First-principles data

| compound | space group | system | functional | remark | result |
|---|---|---|---|---|---|
| W4SeS7 | Cm, no. 8 | -2.4% (100) biaxial strain, out-of-plane dimension fixed | PBE+D3(BJ) | doubtful | mean electron effective mass 0.43 m_e |
| HfPt3S8 | C2/m, no. 12 | - | DFT-HSE06 | - | calculated smallest direct gap 1.808 eV |